Calculated properties

Q: What does r2SCAN give for orthorhombic ScW3B4 in No. 25?
A: The net spin moment is 0.0 μB/atom.

Q: What does r2SCAN+rVV10 give for ThSeS in P21/m?
A: The net spin moment is 0.0 μB/atom.

Q: What does r2SCAN give for tetragonal HfGeTe in No. 129?
A: The net spin moment is 0.0 μB/atom.

Task: estimate the r2SCAN+rVV10 result for CsNaMn2As2 in P4mm.
Answer: net spin moment 0.0 μB/atom

Task: estimate the r2SCAN+rVV10 result for triclinic V2MoO8 in No. 1.
Answer: net spin moment 0.0 μB/atom

Q: What does r2SCAN give for hexagonal LaCd3P3 in No. 194?
A: The net spin moment is 0.0 μB/atom.

Q: What does r2SCAN give for trigonal EuGaSnH in No. 156 (remark: the magnetic order is undecided)?
A: The net spin moment is 1.8 μB/atom.

Q: What does PBE give for tetragonal SmCo2Ge2 in No. 139 (remark: 4f moments left out)?
A: The net spin moment is 0.0 μB/atom.

Task: estimate the r2SCAN result for tetragonal Sr2MnCd2As2O2 in No. 139.
Answer: net spin moment 0.0 μB/atom

Q: What does r2SCAN+U give for orthorhombic BeAlVO4 in No. 63?
A: The net spin moment is 0.0 μB/atom.

Q: What does r2SCAN give for rhombohedral KCu3PtO6 in No. 166 (remark: the magnetic order is undecided)?
A: The net spin moment is 0.2 μB/atom.

Q: What does vdW-DF3-opt2 give for triclinic Ge2SbTe2 in No. 1?
A: The net spin moment is 0.0 μB/atom.

Task: estimate the r2SCAN result for cubic Mn4Pt3CuSb4 in No. 215.
Answer: net spin moment 1.4 μB/atom

Task: estimate the r2SCAN result for orthorhombic LiAg in No. 59.
Answer: net spin moment 0.0 μB/atom

Task: estimate the HSE06 result for trigonal Cd2F in No. 164.
Answer: net spin moment 0.0 μB/atom

Task: estimate the HSE06 result for silver subfluoride (Ag2F).
Answer: net spin moment 0.0 μB/atom

Q: What does r2SCAN give for Li3InCl6 in C2?
A: The net spin moment is 0.0 μB/atom.

Task: estimate the HSE06 result for orthorhombic K2AuAs in No. 63.
Answer: net spin moment 0.0 μB/atom

Task: estimate the r2SCAN+rVV10 result for tetragonal CaCrSb in No. 129.
Answer: net spin moment 0.0 μB/atom

Task: estimate the r2SCAN result for VCrB2 in Amm2.
Answer: net spin moment 0.0 μB/atom

Q: What does r2SCAN+U give for rhombohedral CoPdF6 in No. 148?
A: The net spin moment is 0.4 μB/atom.

Task: estimate the r2SCAN result for tetragonal CrSi2 in No. 139.
Answer: net spin moment 0.0 μB/atom

Q: What does r2SCAN give for tetragonal TlSr2TaO6 in No. 87?
A: The net spin moment is 0.0 μB/atom.

Task: estimate the PBE result for tetragonal CrTiO4 in No. 109.
Answer: net spin moment 0.3 μB/atom

Q: What does r2SCAN give for trigonal Na2MnF4 in No. 147 (remark: the magnetic order is undecided)?
A: The net spin moment is 0.2 μB/atom.

Q: What does r2SCAN+U give for monoclinic MnFeF5 in No. 12?
A: The net spin moment is 0.0 μB/atom.

Task: estimate the r2SCAN+rVV10 result for monoclinic CdB2O4 in No. 15.
Answer: net spin moment 0.0 μB/atom

Q: What does r2SCAN+U give for triclinic La5Cr3Tc3O18 in No. 1?
A: The net spin moment is 0.0 μB/atom.

Task: estimate the PBE result for Cs2HgCrS4 in I-4.
Answer: net spin moment 0.2 μB/atom

Q: What does r2SCAN give for orthorhombic K3Ra2BaSb3 in No. 44?
A: The net spin moment is 0.0 μB/atom.

Task: estimate the r2SCAN result for orthorhombic AgP2O6 in No. 55.
Answer: net spin moment 0.0 μB/atom

Task: estimate the r2SCAN+rVV10 result for tetragonal Li3WO3F3 in No. 139.
Answer: net spin moment 0.0 μB/atom